First-principles data

formula, space group, case, experiment, theory, remark, result
FeGa, Cmcm, -, -, PBEsol+SOC, not the ground state, magnetic moment 1.0 μB/atom
LaZnSi, I41md, -, -, PBEsol, -, intrinsic resistivity at 300 K 116 μΩ cm
BN, F-43m, -0.5% biaxial strain in the (111) plane, "unstrained BN (zincblende, F-43m): band gap 6.4 eV (300 K, indirect)", HSE06, -, theoretical energy gap 5.9 eV
Cs2MoCl5, P4/mmm, -, -, HSE06, not the ground state, magnetic moment 0.4 μB/atom
ZnInAl3, Cm, -, -, PBEsol, -, avg. 1NN shell distance (Al site) 2.721 Å
AgPbIrH6, P3m1, -, -, r²SCAN, -, hole effective mass (harmonic mean over directions) 0.776 m_0
Cr4Zn, I4/m, -, -, MACE-MPA-0 (machine-learned potential), -, bulk modulus 136 GPa
Hg2PbGeP4, I-4, -, -, r²SCAN, -, ρ 6.777 g/cm³; average nearest-neighbor distance 2.436 Å; cell parameter a 5.857 Å; c 11.50 Å; mean distance d_avg of the 4 nearest atoms from the Pb site 2.624 Å
Tl2HgSiSe4, I-42m, at 0.5 GPa, -, r²SCAN, -, V/N 27 Å3/atom
BaB2SiO6, R-3, -, -, TM, -, V/N 11 Å3/atom
Zr3InB, Pm-3m, -, -, optB88-vdW, -, V/N 20 Å3/atom
Ba2MgSeO6, Fm-3m, -, -, M06, -, theoretical smallest valence-to-conduction band gap at the same k-point 3.619 eV
Ca4RuIr3Ga2Si2, Fmm2, -, -, PET-MAD-S 1.6 (machine-learned potential), -, polycrystalline transverse sound velocity 2.472 km/s; θ_D from elastic constants 295.1 K
C3GeSi10, R3m, -, -, PBEsol, -, V/N 16 Å3/atom
VNb2, P-3m1, -, -, TASK, -, electronic density of states near the Fermi level (within about 0.2 eV) 1.446 states/eV per atom
LiN3, R-3m, -, -, LDA, -, electron effective mass m* 1.45 m_0
MgZnHg4Se4Te2, Cm, -, -, PET-MAD-S 1.6 (machine-learned potential), -, lowest zone-center optical phonon frequency (negative if imaginary) 22.23 cm-1
Ge5Si2C, P3m1, +1.5% uniaxial strain along [11-20], -, r²SCAN, -, electronic density of states near the Fermi level (within about 0.2 eV) 0.062 states/eV per atom; E(ε) − E(0) 1.925 meV/atom; applied uniaxial stress (σ > 0 for tension) 2.101 GPa
SnGeO4, Pmn21, -, -, r²SCAN, without LO-TO splitting, maximum zone-center phonon frequency (no LO-TO splitting) 809 cm-1
MgAg2GeS4, P-42m, -, -, r²SCAN, -, ρ 4.102 g/cm³; average nearest-neighbor distance 2.342 Å; cell parameter a 5.499 Å; c 5.903 Å; mean distance d_avg of the 4 nearest atoms from the Ge site 2.239 Å
LaCo2SiAs, I4mm, -, -, PET-OMat-S (machine-learned potential), -, bulk modulus 109 GPa
Pd2AuSn2, P3m1, -, -, r²SCAN, -, electronic density of states near the Fermi level (within about 0.2 eV) 0.333 states/eV per atom; intraband plasma frequency ω_p (isotropic average) 5.091 eV; basal-plane Drude plasma energy ħω_p 5.546 eV; c-axis unscreened plasma energy 4.031 eV; directionally averaged resistivity–mean free path product 16.33 10⁻¹⁶ Ω m²; resistivity–mean free path product in the basal plane 14.27 10⁻¹⁶ Ω m²
Hg2STe, P-4m2, +2% biaxial strain in the (001) plane, -, Stillinger-Weber (force field), -, V/N 30 Å3/atom
ScPd, Pm-3m, -, "Debye temperature 310 K (CsCl type, calorimetric, extrapolated to 0 K)", PET-OMAD-S (machine-learned potential), -, longitudinal wave velocity of the polycrystalline aggregate 4.731 km/s; polycrystalline transverse sound velocity 2.247 km/s; θ_D from elastic constants 290.5 K